zinc-blende GaP (space group F-43m), As on Ga's site, charge +2 by r2SCAN meta-GGA (remark: metastable, as the same atoms form a lower defect) → avg. Bader charge (4 P sites, 2.4 Å from defect center) -0.56 e, avg. Bader charge (11 Ga sites, 3.9 Å from defect center) 0.80 e